Formula  Space group  System  Theory  Result  observed
ZnIn2SnN4  I-4  -  r2SCAN+rVV10  calculated density 6.77 g/cc; signed distance to the hull of all other phases (positive above) 15 meV atom⁻¹; cohesive energy (E_coh) 3.84 eV per atom  -
HfS2  Pnma  -  r2SCAN+rVV10  bulk modulus B 43 GPa  HfS2 (P-3m1): bulk modulus = 31.9 GPa
Ti15Sn4WO40  P1  -  r2SCANh  formation energy from the elements -2.97 eV per atom  -
GaAl6Sb7  R3  -  r2SCAN+rVV10  volume per atom 29.1 Å^3/atom  -
Y5Ni10Cu2  Imm2  -  PBEsol  shear modulus G 48 GPa; elastic modulus 128 GPa  -
FrRu2P2  I4/mmm  -  r2SCAN  formation energy from the elements -0.70 eV per atom  -
Ce2BiO6  I4/mmm  -  r2SCAN+rVV10  shear modulus G 71 GPa; elastic modulus 189 GPa  -
Cd10P2O4S9F4  P1  -  r2SCAN+rVV10  calculated density 4.55 g/cc; signed distance to the hull of all other phases (positive above) 35 meV atom⁻¹; cohesive energy (E_coh) 3.58 eV per atom  -
Bi2Sb2Te3  R-3m  -  r2SCAN+D4  calculated density 7.30 g/cc; signed distance to the hull of all other phases (positive above) 16 meV atom⁻¹; total DOS at the Fermi energy 0.02 per eV per atom  -
Ba3TiO5  P3_121  -  HSE06  computed E_g 4.81 eV  -
NiPt2  P-3m1  compare: elements  RPBE  V_0 (RPBE) 14.64 Å^3/atom; RPBE formation energy -0.060 eV per atom; largest atomic magnetic moment calculated with the RPBE functional 0.91 μ_B  -
Be6PbGe5P12  C2  -  r2SCAN  volume per atom 18.0 Å^3/atom  -
PbLa2Sb2Te2Se  P4/nmm  -  PBEsol  calculated density 7.45 g/cc; signed distance to the hull of all other phases (positive above) 41 meV atom⁻¹; total DOS at the Fermi energy 0.27 per eV per atom  -
Be2GaSi2N5  P2_1  -  r2SCAN  shear modulus G 163 GPa; elastic modulus 393 GPa  -
Ni7Rh2O10  P-1  -  r2SCAN+U  bulk modulus B 193 GPa  -
AgCu3Al4O8  R-3m  -  r2SCAN  calculated density 5.45 g/cc; signed distance to the hull of all other phases (positive above) 26 meV atom⁻¹; cohesive energy (E_coh) 5.48 eV per atom  -